First-principles data

Pca2₁ Hf0.5Zr0.5O2 with 12.5% Ce on the cation sites, (111) film at +2% biaxial strain, one quasi-random Hf14Zr14Ce4O64 cell, lowest unconstrained path found for polarization reversal in 32 formula units / r2SCAN+rVV10 (remark: not checked against measurements) / switching barrier: 19.3 meV per formula unit
amorphous Ta2O5 with 4.7 OH per nm², C atom (in C9H21O3Ti; bonded to H, O and 2 C; one of 3 alike) of the adsorbed product of the step O-H* + Ti(OiPr)4 → O-Ti(OiPr)3* + iPrOH, coverage 0.79 per nm² / r2SCAN ΔSCF on r2SCAN+rVV10 geometries (remark: not checked against measurements; one small patch, and a learned potential made the glass; the surface is metastable, as it has a lower form; the product may have lower forms) / core-level C 1s binding-energy shift (relative to C bonded to H, O and 2 C in gaseous Ti(OiPr)4): -0.75 eV / initial-state part of the C 1s shift (relative to C bonded to H, O and 2 C in gaseous Ti(OiPr)4): 0.17 eV / final-state (screening) part of the C 1s shift (relative to C bonded to H, O and 2 C in gaseous Ti(OiPr)4): -0.92 eV